{"formula": "Si(100)-(2×1), with one H on each dimer atom versus amorphous SiO2 with 4.1 OH per nm²", "case": "initial uptake of dicarbonyl(methylcyclopentadienyl)(nitrosyl)molybdenum with no inhibitor, precursor at 10 Pa", "xc": "transition-state theory on r2SCAN+rVV10 (no better than guessing on published processes)", "remark": "this method missed its lab check on sticking probabilities; first steps on ideal surfaces, not a film's selectivity; one patch of a glass that a learned potential made; the slab has a lower form; this approach missed its lab check on selectivity", "log10 relative uptake rate (H-terminated Si vs. SiO₂, 150 °C)": -3.5, "log10 relative uptake rate (H-terminated Si vs. SiO₂, 250 °C)": -2.8, "log10 relative uptake rate (H-terminated Si vs. SiO₂, 350 °C)": -2.4}
{"formula": "MoCl₄ on NH-precovered Mo(110) (10.7 NH/nm²)", "case": "1.12 nm² cell", "xc": "rev-vdW-DF2", "remark": "this method missed its lab check on clean surfaces; the layer rearranges into a higher form than its reference, and a lower one may exist; an adsorbed state may be short-lived; it may split as it lands", "E_ads − E_ads(clean surface), positive if weaker [eV]": 3.26}